{"compound": "cubic Th3Ni3Sb4(110) slab", "space_group": "I-43d, no. 220", "method": "r2SCAN", "remark": "on (110), next to Ni and Th", "adsorption energy ΔE_ads of CH4 dissociated into neighboring fragments, calculated with r2SCAN [eV]": 0.19}
{"compound": "MgPt4Au", "space_group": "Cmmm", "system": "(131) surface", "method": "r2SCAN", "remark": "on (131), nearest to Pt", "adsorption energy ΔE_ads of CH4 dissociated into neighboring fragments, calculated with r2SCAN [eV]": 0.12}
{"compound": "CsGaS2-mC16(010) slab", "method": "r2SCAN", "remark": "on (010), C next to Cs and Ga, H to S", "adsorption energy ΔE_ads of CH4 dissociated into neighboring fragments, calculated with r2SCAN [eV]": 2.51}
{"compound": "orthorhombic Re3B(010) slab", "space_group": "Cmcm, no. 63", "method": "r2SCAN", "remark": "on (010), nearest to Re", "adsorption energy ΔE_ads of CH4 dissociated into neighboring fragments, calculated with r2SCAN [eV]": 0.25}
{"compound": "Heusler ScPd2Al(110) slab", "method": "r2SCAN", "remark": "on (110), next to Pd and Sc", "adsorption energy ΔE_ads of CH4 dissociated into neighboring fragments, calculated with r2SCAN [eV]": 0.40}
{"compound": "tetragonal Sr2AlO4(001) slab", "space_group": "I4/mmm, no. 139", "method": "r2SCAN", "remark": "on (001), next to O", "adsorption energy ΔE_ads of CH4 dissociated into neighboring fragments, calculated with r2SCAN [eV]": -3.60}
{"compound": "rhombohedral Li7NbO6(0001) slab", "space_group": "R3, no. 146", "method": "r2SCAN", "remark": "on the second side of (0001), C next to Li, H to O", "adsorption energy ΔE_ads of CH4 dissociated into neighboring fragments, calculated with r2SCAN [eV]": 0.87}
{"compound": "zinc-blende ZnS(110) slab", "method": "r2SCAN", "remark": "on (110), nearest to S and Zn", "adsorption energy ΔE_ads of CH4 dissociated into neighboring fragments, calculated with r2SCAN [eV]": 1.33}